Calculated properties

When Cl on O's site in amorphous InGaZnO4 (cooled at 3 K/ps) (at an O site originally bonded to Ga at 1.84 Å, In at 2.06 Å, In at 2.12 Å) is calculated with DD-PBE0 (remark: a learned potential made the glass; not checked against measurements; one site in one model; the ion has left its site, so it's more like an interstitial near a neutral vacancy; includes a lasting rearrangement of the glass), the (−/+) CTL below the CBM is -0.29 eV.
When an adatom of H on free-standing monolayer 1T-SnSe2 is calculated with r²SCAN+rVV10 (remark: depends on the cell's size; not checked against measurements), the uncharged-defect formation energy (μ from H$_{2}$ gas) is 0.70 eV.